Simulation summary

A surface Si atom (bonded to 3 Si, and to S of the adsorbate; 0.4 Å below the adsorbate-free surface's top heavy atom) beside reacted SF6 (split into F3S (on Si) and 3 × F (on Si)) on adsorbate-free Si(100) with buckled Si-Si dimers in a p(2×2) arrangement (adsorption density 0.85 nm⁻²) was studied in r²SCAN ΔSCF on r²SCAN+rVV10 geometries (remark: its lab check passed, but had no case like this; other products may be lower), where its binding energy E_b of the silicon 2p3/2 level with respect to the vacuum level of the surface without adsorbates (calibrated to one measured line) equals 104.92 eV, its silicon 2p3/2 core-electron binding energy shift (ΔCEBE) from the same level in the substrate equals 0.68 eV, its initial-state component of the Si 2p3/2 binding energy shift with respect to the substrate line equals 0.52 eV and its final-state contribution to the Si 2p3/2 core-level shift relative to the substrate peak equals 0.16 eV.